compound; space group; system; theory; remark; result
NF3 on mono-Cl-terminated Si(100)-(2×1), both dimer atoms carrying one Cl each; -; molecular adsorption, coverage 0.85 nm⁻²; r²SCAN+rVV10; at best metastable, as a reacted form is lower in r2SCAN+rVV10; "adsorbate charge state from Bader charge analysis (net charge, electron gain negative) -0.01 e; adsorption-induced vacuum level shift 0.08 eV"
ZrO2:Er (Pca2₁, 18.8% cation-site substitution, 4.69% of O sites vacant for charge balance); -; zero stress, one Zr26Er6O61 SQS supercell, coherent switching path through the t-phase; HSE06 on r²SCAN+rVV10 geometries; "not checked against measurements; the polar phase is strongly distorted; a more distorted form of the stress-free polar phase is lower; the tetragonal structure is distorted; the reversed state isn't stable"; E_b to reach the tetragonal phase 11.3 meV per formula unit
a-InGaZnO4 at a low density of 5.24 g/cm³; -; "O atom (bonded to 1 In, 1 Ga and 1 Zn; to 1 In, 1 Ga and 2 Zn without the defect; 2.56 Å from the defect) at an O vacancy holding two H (charge +2; as one H on metal and a hydroxyl; the missing O was bonded to 2 Ga and 2 Zn; nearest metals Ga at 1.8 Å, Ga at 1.9 Å, Zn at 2.6 Å, Zn at 3.4 Å and Zn at 3.6 Å)"; HSE06 on r²SCAN geometries; "such values missed their lab check; a learned potential made the glass; includes a lasting rearrangement of the glass"; nuclear quadrupole coupling constant C_Q of ¹⁷O 3.63 MHz
CaC2-type lanthanum dicarbide; -; -; RPBE + Boltzmann transport with electron-phonon scattering; the same calculation in r2SCAN missed its lab check; "phonon-limited electrical resistivity along a at 295 K 24.1 uOhm cm; ρ_ph along the c axis at 295 K 13.5 uOhm cm; electron-phonon resistivity ρ_e-ph at 295 K (inverse of the orientationally averaged conductivity) 19.1 uOhm cm; EMFP at 295 K (ρλ product / phonon-limited resistivity) 6.65 nm"
zinc-blende GaSb; F-43m; Si on Sb's site, charge -1; DFT-PBEsol; the host's gap nearly or wholly closes in this functional; on-site IFC of Si (isotropic) 10.4 eV/Å²
wurtzite GaN; P63mc; Cu on Ga's site, charge -1, spin 1/2, about Cs symmetry, nucleus: Ga with 4 N at 1.92 to 1.97 Å, 3.14 Å from the atom with the most spin; PBEsol on HSE06 geometries; not a gapped ground state in this method; "e²qQ/h for ⁶⁹Ga -8.50 MHz; site spin magnetisation (Voronoi-cell integration) 0.003 electrons"
Si0.5Ge0.5(100)-(2×1), with one H on each dimer atom; -; etch step (*GeH)(*Si)2SiF + HF(g) → (*Si)2SiF2 + *GeH2 (HF breaking the Si-Ge dimer bond), at the Si that starts bonded to F at 1.62, Si at 2.35, Si at 2.36 and Ge at 2.46 Å, whose 2.46 Å bond breaks, 1.22 nm² cell; r²SCAN+rVV10; "this method missed its lab check on barriers; one random arrangement of the alloy"; "energy barrier from the adsorbed reactants to the transition state 1.37 eV; ΔE_TS vs. isolated reactants 0.97 eV; ΔE‡_rev 2.48 eV"
gas-phase reaction AlH2(NMe2) → AlH3 + MeN=CH2; -; -; transition-state theory on ωB97M(2)//PBE0-D3(BJ); "not checked against measurements; the saddle lies below the separated products"; "log10 k_uni (s⁻¹) in the high-pressure limit at 200 °C -4.9; log10 k_uni (s⁻¹) in the high-pressure limit at 300 °C -1.7; log10 k_uni (s⁻¹) in the high-pressure limit at 400 °C 0.6"
bare Co(0001) surface; -; "HfCl4 adsorbed on a full inhibitor layer of ethanol (bound by EtOH → C2H5O* + ½ H2; 5.4 per nm²), 1.47 nm² supercell"; r²SCAN+rVV10; it binds more strongly between the inhibitors; "d(Hf_mol···H_inh), shortest 2.73 Å; Δz of the precursor's Hf from the undisturbed layer's top heavy atom, positive above it 3.2 Å; total Bader charge of the adsorbed molecule -0.03 e"
pristine m-HfO2(-111); -; ordered monolayer of the amine C10H6F17N (R-NH2 → RNH2*, R = 1H,1H,2H,2H-perfluorodecyl), 3.44 molecules per square nanometre, with 3 in the computational cell; optB88-vdW on rev-vdW-DF2 geometries; not checked against measurements; SAM formation energy per molecule vs the unfunctionalized surface and gas-phase precursor (negative if exothermic) -2.37 eV
I⁺ + H dissociation channel of isolated HI⁺; -; -; ωB97M-V//ωB97X-D3(BJ); not checked against measurements; D(0 K) 3.05 eV
ZrO2:Sr (Pca2₁, 3.12% cation-site substitution, 1.56% of O sites vacant for charge balance); -; (001)-oriented film at 0% biaxial strain, single Zr31SrO63 special quasirandom structure; DFT-r2SCAN; not checked against measurements; "unit-cell parameter a 5.297 Å; cell parameter b 5.078 Å; lattice parameter c 5.121 Å"
amorphous In-Zn-O with In:Zn = 1:5; -; "Zn atom (bonded to 5 O; 2.63 Å from the defect) at interstitial H (charge -1; as a hydroxyl; nearest metals Zn at 2.4 Å, Zn at 2.5 Å, Zn at 2.5 Å, Zn at 2.5 Å and Zn at 2.6 Å)"; DFT-r2SCAN; "such values missed their lab check; a learned potential made the glass; it may ionize in a larger cell; metals trap two of the electrons, and in HSE06 such forms are almost never as stable as charge +1"; "zinc-67 quadrupolar coupling C_Q 13.8 MHz; EFG tensor asymmetry 0.65"
Zn(C2H5)2* → Zn(C2H5)* + C2H5* on Ir(111) precovered with 15.5 Zn atoms/nm²; -; surface cell area 1.03 nm²; RPBE//rev-vdW-DF2; -; "apparent activation energy relative to the gas-phase reactant 0.81 eV; E_TS(covered) − E_TS(clean), both relative to the gas phase 0.82 eV"
electron-impact ion-pair formation from gas-phase C2HCl3 giving CCl2CCl⁺ and H⁻; -; parent molecule: trichloroethylene; CCSD(T)//ωB97X-D3(BJ); not checked against measurements; thermochemical onset at 0 K 12.83 eV
fragmentation SiH3SiH2SiH2(a) → SiH2SiH2(a) + SiH3(a) on (210)-oriented TiSi with silicon termination (axis convention b < c < a); -; -; rev-vdW-DF2; -; "Si···Si distance in the TS, breaking bond 3.54 Å; TS imaginary mode frequency with a frozen slab (absolute value) 108 cm^-1; transition-state net Bader charge of the adsorbate -0.76 e; zero-point vibrational energy correction to the forward reaction barrier -0.02 eV"
the gas-phase dissociative ionization e⁻ + La(SH)2 → La(SH) + SH⁺ + 2 e⁻; -; -; B2GP-PLYP-D3(BJ)//ωB97X-D3(BJ); not checked against measurements; thermochemical onset at 0 K 14.14 eV
cubic boron arsenide; F-43m; point defect Cr_i; DD-RSH-CAM; "a lower state may be missing; this method missed its lab check on levels"; "zero-phonon line (ZPL) for hole capture at q = 0 1.42 eV; structural relaxation energy after a defect of charge 0 captures a hole 0.08 eV; PL peak position for radiative hole capture by the 0 charge state 1.34 eV; FWHM at 300 K of the luminescence from hole capture by a centre of charge 0 0.15 eV"
the gas-phase ion-pair formation e⁻ + RuCl2(NH2) → RuCl(NH2)⁺ + Cl⁻ + e⁻; -; -; B2GP-PLYP-D3(BJ)//ωB97X-D3(BJ); not checked against measurements; thermochemical onset at 0 K 8.21 eV
an isolated pair of neutral Ag and Sn atoms; -; lowest electronic state found, head-on collision, by centre-of-mass energy; scalar-relativistic CCSD(T); not checked against measurements; "minimum interatomic separation R_min in a collision at 1 eV 2.030 Å; minimum interatomic separation R_min in a collision at 3 eV 1.918 Å; minimum interatomic separation R_min in a collision at 10 eV 1.722 Å; minimum interatomic separation R_min in a collision at 30 eV 1.495 Å; minimum interatomic separation R_min in a collision at 100 eV 1.229 Å; minimum interatomic separation R_min in a collision at 300 eV 0.974 Å"
first transition state in the aqueous cleavage of the Si-Ge bond of SiH2(GeH3)-GeH3 (a cluster model of SiGe) by HO2⁻ (keeping its O-O bond); -; "3 further explicit waters, etchant at 1 mol/L, associative path; at this point: Si-O forms"; ωB97M-V/SMD//B3LYP-D4; -; "Wiberg bond index of the Si–Ge bond to the leaving group 0.97; net atomic charge of the silicon centre from intrinsic atomic orbitals 0.37 e; q_IAO(leaving Ge) 0.20 e; Wiberg index for the partially formed Si-O bond 0.17"
perovskite SrTiO3 with 1 La for Sr and 1 Al for Ti in 4 formula units; -; lowest arrangement found, (001) film at +3% biaxial strain, space group P1, pseudocubic axes a ≤ b; DFT-PBEsol; "not checked against measurements; for one orientation of the dopants; omits the quantum motion that keeps real SrTiO3 non-polar; includes local shifts around the defects"; "polar displacement parallel to a averaged over titanium sites 0.083 Å; mean polar displacement Δ_Ti along b 0.101 Å; average polar shift of Ti in the c direction 0.004 Å"
cubic diamond (carbon); -; point defect Ba_C, Δμ_i = 0 for all elements, relative to the elemental phases; r²SCAN with HSE06 band edges; "not converged with the cell's size; not checked against measurements"; "midgap formation energy 24.33 eV; q minimizing the formation energy E_f(q) at E_F = E_g/2 above the VBM 0.00 e"
aqueous reaction Si(NHSiH3)(OSiH3)(OH)-NHSiH3 + H3O⁺ (acid hydrolysis of the Si-N bond, silicon oxynitride cluster model); -; 3 extra explicit H2O, [etchant] = 1 M, associative alternative to the lowest pathway found; r²SCAN-D4/SMD//B3LYP-D4; "this method missed its lab check; ωB97M-V's Si-N barriers are far below those from measured etch rates"; largest free energy barrier at 25 °C measured from the reactants or any preceding minimum 50.6 kJ mol⁻¹